Formula, Space group, Case, Functional, Remark, Result
Sc4Pt2PdAg, R-3m, "Sc_Ag^0 center, supercell of 32 atoms", r2SCAN, -, mean outward NN displacement Δr around the defect 0.082 Å; largest host-atom relaxation distance 0.180 Å
Ti6VSb2, P-62m, "neutral V-on-Sb antisite, 27-atom cell", r2SCAN, -, mean outward NN displacement Δr around the defect -0.126 Å; largest host-atom relaxation distance 0.327 Å
Ba3YNb2O9, P-3m1, "V_Nb^0 center, supercell of 30 atoms", r2SCAN, -, mean outward NN displacement Δr around the defect 0.158 Å; largest host-atom relaxation distance 0.336 Å
W2IrPt, P4/mmm, "V_Pt^0 center, supercell of 36 atoms", r2SCAN, -, mean outward NN displacement Δr around the defect -0.044 Å; largest host-atom relaxation distance 0.051 Å
Ta2Mo2Se5Te3, P3m1, "V_Se^0 center (site 2 of 5), supercell of 36 atoms", r2SCAN+rVV10, -, mean outward NN displacement Δr around the defect -0.086 Å; largest host-atom relaxation distance 0.098 Å
PdAu, C2/m, "V_Pd^0 center, supercell of 36 atoms", r2SCAN, -, mean outward NN displacement Δr around the defect -0.035 Å; largest host-atom relaxation distance 0.066 Å
AgNi2AsO6, R3, "V_As^0 center, supercell of 40 atoms", HSE06, doubtful, mean outward NN displacement Δr around the defect 0.269 Å; largest host-atom relaxation distance 0.402 Å
HfSnS2Te2, P-3m1, "Sn_Te^0 center, supercell of 24 atoms", rVV10, -, mean outward NN displacement Δr around the defect 0.017 Å; largest host-atom relaxation distance 0.245 Å
BaCdS2, Pnma, "V_Cd^0 center, supercell of 32 atoms", PBEsol, doubtful: a label or description may not fit the structure that was computed, mean outward NN displacement Δr around the defect 0.032 Å
CsB3H8, Cmcm, "V_H^0 center (site 1 of 3), supercell of 72 atoms", HSE06, -, mean outward NN displacement Δr around the defect 0.037 Å; largest host-atom relaxation distance 0.839 Å
La6SnBi, P4/mmm, "Sn_Bi^0 center, supercell of 32 atoms", r2SCAN, -, mean outward NN displacement Δr around the defect -0.036 Å; largest host-atom relaxation distance 0.055 Å
Sc6InS4, P21/m, "V_Sc^0 center (6-fold site), supercell of 44 atoms", r2SCAN, -, mean outward NN displacement Δr around the defect 0.003 Å; largest host-atom relaxation distance 0.053 Å
BaIrPtO6, P312, "V_O^0 center, supercell of 27 atoms", r2SCAN, -, mean outward NN displacement Δr around the defect -0.079 Å; largest host-atom relaxation distance 0.363 Å
Al4GeSiO10, Amm2, "neutral Al vacancy (site 1 of 2), 48-atom cell", r2SCAN, -, mean outward NN displacement Δr around the defect 0.169 Å; largest host-atom relaxation distance 0.263 Å
Y2NiAl8, P4/mmm, "neutral Al-on-Y antisite, 33-atom cell", r2SCAN, -, mean outward NN displacement Δr around the defect -0.090 Å; largest host-atom relaxation distance 0.122 Å
Hf2CSb, P63/mmc, "V_C^0 center, supercell of 32 atoms", r2SCAN, -, mean outward NN displacement Δr around the defect 0.059 Å; largest host-atom relaxation distance 0.059 Å